Computed values

Al4GeSb2Se in I-42m / HSE06 hybrid DFT / calculated minimum direct band gap 1.36 eV / calculated band gap in the presence of spin-orbit coupling 1.18 eV
ScTiN2 in R-3m / r2SCAN meta-GGA / volumetric mass density 4.87 g cm⁻³ / E_hull (compound itself excluded from the hull) -1 meV per atom / atomisation energy per atom 6.64 eV/atom
CuGa7As6Te2 in P-4m2 / r2SCAN meta-GGA / volumetric mass density 5.46 g cm⁻³ / E_hull (compound itself excluded from the hull) 10 meV per atom / atomisation energy per atom 3.25 eV/atom
CaSnSe2 in I4_1/amd / r2SCAN meta-GGA / average volume per atom 26.9 Å3/atom
BeCdSn2As4 in I-4 / r²SCAN+rVV10 / volumetric mass density 5.51 g cm⁻³ / E_hull (compound itself excluded from the hull) 22 meV per atom / atomisation energy per atom 3.25 eV/atom
Sc2Mg3Tl3 in Pmmm / r2SCAN meta-GGA / E_f -0.22 eV/atom
Ca3Cu2O5 in Immm / r²SCAN+rVV10 / modulus of elasticity in shear 74 GPa / elastic modulus (E) 188 GPa
PrAsO3 in P2_1/m / r2SCAN meta-GGA / average volume per atom 13.8 Å3/atom
VSbO4 in Pbcn / r2SCAN meta-GGA / average volume per atom 13.5 Å3/atom
ScAlB4 in Cmmm / r²SCAN+rVV10 / surface energy γ of the lowest-energy face in its most stable termination 2.13 J/m² / work function Φ for the most stable facet and termination 4.42 eV
CeNiTeO6 in P4_2nm / r²SCAN+U / maximum on-site magnetic moment 1.73 μ_B / μ_0M_s 0.00 T / energy advantage of parallel spin alignment over the best alternative arrangement -3 meV per magnetic atom
L12 Mn3Sb in Pm-3m, (221) surface / r2SCAN meta-GGA / WF 3.92 eV
Ba4CaPdSi8B4O28 in Fmm2, (001)-oriented surface / r2SCAN meta-GGA (remark: may be polar) / surface energy γ 1.24 J/m²
Sn2Sb2Te4S in P-3m1 / r2SCAN meta-GGA / modulus of elasticity in shear 17 GPa / elastic modulus (E) 43 GPa
CuIn5Te8 in C2, (101) surface / the study of adsorption in HSE06+D4 (starting from r²SCAN's structures) / ΔE_ads(CO) at the HSE06-D4 level -0.74 eV
ErIrGa in Pnma / r2SCAN meta-GGA / average volume per atom 18.4 Å3/atom
tetragonal BaSnF4 / rev-vdW-DF2 / volumetric mass density 5.27 g cm⁻³ / E_hull (compound itself excluded from the hull) -23 meV per atom; vs lab value: density = 5.15 g/cm³ (tetragonal, X-ray density)
LiSb2(PO4)3 in P2_1/c / DD-r²SCANH with spin-orbit coupling / energy by which the lowest direct gap exceeds the band gap with the DD-r2SCANH functional 0.00 eV
Mg3Rh3Ga in Cmmm / DFT-LDA / E_f -0.54 eV/atom
Y2MgCu4Ge4 in Immm / r2SCAN meta-GGA / volumetric mass density 6.61 g cm⁻³ / E_hull (compound itself excluded from the hull) 50 meV per atom / atomisation energy per atom 4.22 eV/atom / N(E_F) 0.23 per eV per atom
Mg2CdWO6 in R3 / derived from HSE06, and from the study of self-trapping (r²SCAN, with the carrier's self-interaction removed), with any spin-orbit correction / calculated E_g (incl. any SOC shift) − small electron polaron level depth 2.87 eV
Ag3SbTe3 in R-3 / r²SCAN+rVV10 / modulus of elasticity in shear 18 GPa / elastic modulus (E) 47 GPa
LiCrSi2O6 in C2/c / r²SCAN+U / bulk modulus 136 GPa
Ag2CdSiSe4 in I-42m / r²SCAN+rVV10 / average volume per atom 25.3 Å3/atom